Task: estimate the r²SCAN result for TiS3 [P21/m, #11].
Answer: Frohlich coupling (hole) 0.43 and Frohlich coupling (electron) 0.43

Q: What does r²SCAN give for half-Heusler HfCoBi [F-43m]?
A: The largest Pockels coefficient is 0.51 pm/V, the largest n3r is 39.8 pm/V, the largest n3r over the permittivity along the field is 1.50 pm/V and the refractive index is 4.267.

Q: What does r²SCAN give for ZnPdPt2O6 [Cmmm, #65]?
A: The highest mode slope is 5.1 cm-1/GPa, the highest mode Gruneisen parameter is 1.50, the least Gruneisen parameter of modes from 50 cm-1 is 0.5 and the bulk modulus is 216 GPa.

Q: What does HSE06 + SOC give for electrons in InAl11O17 [P63/mmc]?
A: The Seebeck coefficient at 900 K (doping 1e+18 per cm³) is -732 μV/K, the Seebeck coefficient at 900 K (doping 1e+19 per cm³) is -534 μV/K, the Seebeck coefficient at 900 K (doping 1e+20 per cm³) is -335 μV/K and the Seebeck coefficient at 900 K (doping 1e+21 per cm³) is -133 μV/K.